Computed values

H6 Ni1 Sr1 (R-3m), (11-20) slab, 11.6 Å thick film | DFT-LDA | ionization energy: 5.66 eV
Al2 Au2 Y1 (I4/mmm) | DFT (PBEsol) | formation energy per atom: -0.74 eV atom⁻¹